Within r²SCAN, a Ge_{Bi} center (12-fold site) in monoclinic In5Sn2Bi5 (C2/m, #12) (1/15 substitution) is found to have an electronic density of states near the Fermi level (within about 0.4 eV) of 0.495 states/eV per atom.
Within r²SCAN, V substituting for Zr in a sheet of Hf3Zr2Se10 (1 in 4) is found to have a lattice parameter a of 3.763 Å, a cell parameter along the b axis of 16.27 Å, a thickness t measured between outermost atomic centres of 3.218 Å, an average bond length at the dopant site (6 nearest neighbors) of 2.612 Å and a relative variation of the area per atom of -2.256 %.
Within PBEsol+DMFT, an Au_{Pt} center (4-fold site) in orthorhombic La2CoPt3Ge4 (C222, #21) (1/9 substitution) is found to have a largest long-lived d-shell local moment in the paramagnetic state of 0.884 μ_B and a largest instantaneous d-shell magnetic moment of 1.596 μ_B.
trigonal NbMoN2 (P-31m, #162) was studied in PET-MAD-S 1.6 (machine-learned potential), where its speed of sound (shear waves, polycrystal) equals 4.596 km/s and its Debye temperature from elastic constants equals 695.0 K.
Within r²SCAN, a neutral V_{O} center (site 2 of 4) in monoclinic K2TaNbO6 (Cm, #8) (30-atom supercell, elemental reference states) is found to have a formation enthalpy of 6.32 eV.
Within MACE-MPA-0 (machine-learned potential), Cs substituting for Ba (10-fold site) in Ba4Al5 (P63/mmc) (1 in 16) is found to have a ΔE_sub of 0.83 eV.
Within r²SCAN+SOC, TaW3S5Se3 (Pm) is found to have an electronic density of states near the Fermi level (within about 0.4 eV) of 0.202 states/eV per atom.
orthorhombic Sc2Pt4AlSi (Amm2, #38) was studied in r²SCAN+SOC, where its electronic density of states near the Fermi level (within about 0.2 eV) equals 0.289 states/eV per atom.
A neutral V_{Ga} center (site 3 of 5) in monoclinic InGa5AlSb7 (Cm, #8) (cell size N_atoms = 42) was studied in GGA-PBEsol, where its avg. 1NN radial relaxation around the defect (+ outward, − inward) equals -0.345 Å and its maximum host-atom displacement equals 0.400 Å.
Within GGA-PBEsol, cubic Sc3TiN4 (Pm-3m, #221) is found to have a ΔEf of -2.05 eV atom⁻¹.
Within r²SCAN, BaSrSb2O7 (Amm2) is found to have a ΔEf of -2.24 eV atom⁻¹.
Within HSE, a Cd_{Cr} center (8-fold site) in trigonal Cr4VTe8 (P-3m1, #164) (1/8 substitution) is found to have an electronic density of states near the Fermi level (within about 0.4 eV) of 0.283 states/eV per atom, a degree of spin polarisation around EF of 30.54 %, a net spin magnetic moment per cell of 24.01 μ_B and a maximum local spin moment of 3.498 μ_B.
orthorhombic MgRh2Si (Cmcm, #63) was studied in r²SCAN+SOC, where its electronic density of states near the Fermi level (within about 0.4 eV) equals 0.487 states/eV per atom.
Within PET-MAD-S 1.6 (machine-learned potential), a neutral V_{Cu} center (site 2 of 2) in hexagonal AuCu6In (P-6m2, #187) (24-atom supercell, elemental reference states) is found to have a formation enthalpy of 0.65 eV.
A Zn_{Mn} center in hexagonal Mn2IrN (P-6m2, #187) (1/18 substitution) was studied in HSE (remark: doubtful: the run may have ended in a false, metastable or unconverged electronic or spin state), where its net spin magnetic moment per cell equals 64.25 μ_B and its maximum local spin moment equals 3.833 μ_B.
Within HSE, the (110) surface of Nb5W3 (P4/mmm) (9.1 Å film) is found to have a computed band gap of 0.00 eV.